Simulation summary

Within r2SCAN, NaBa4Ta3O12 (space group Im-3m) is found to have an atomic volume of 14 Å3/atom.
Nb₃V₂Tl (space group Cmmm, no. 65) was studied in HISS+SOC, where its atomic volume equals 17 Å3/atom.
Ba2CuPd5O8 (space group P-4m2) was studied in r2SCAN, where its atomic volume equals 13 Å3/atom.
Within r2SCAN, TiFeAs (space group P-62m, no. 189) is found to have an atomic volume of 13 Å3/atom.
OsO₂Cl₂ (space group Fmmm, no. 69) was studied in rev-vdW-DF2 (remark: doubtful: it relaxed to a cell whose proportions differ from the given one's by over 8%), where its atomic volume equals 19 Å3/atom.
Mo₂Co₃Si₄ (space group Imm2, no. 44) was studied in r2SCAN, where its atomic volume equals 14 Å3/atom.
Within PBEsol, Ba₂Pb₂Ta₃NbO₁₂ (space group I4mm, no. 107) is found to have an atomic volume of 13 Å3/atom.
Within r2SCAN, YMn₃Ga₄O₁₂ (space group Im-3, no. 204) (remark: not the ground state) is found to have an atomic volume of 10 Å3/atom.
Pt₄Cu₂InGa (space group I4/mmm, no. 139) was studied in WC, where its atomic volume equals 15 Å3/atom.
Within SG4, La₃Al₄ (space group Immm, no. 71) is found to have an atomic volume of 27 Å3/atom.
Ag4Cd2Si2SeSTe6 (space group P1) was studied in r2SCAN, where its atomic volume equals 29 Å3/atom.
Ir₂Rh (space group P4/mmm, no. 123) was studied in PBEsol, where its atomic volume equals 14 Å3/atom.